{"formula": "ordered Hf0.2Zr0.4Ti0.4N", "sg": "Cm", "xc": "DFT (PBE)", "near-Fermi-level density of states (DOS, window half-width ≈ 0.4 eV) [states/eV per atom]": 0.373}
{"formula": "Co3NiSi8", "sg": "C2/m", "case": "neutral vacant Co site (Va_Co) (site 1 of 2), 36-atom host supercell", "xc": "DFT (LDA)", "near-Fermi-level density of states (DOS, window half-width ≈ 0.4 eV) [states/eV per atom]": 0.249}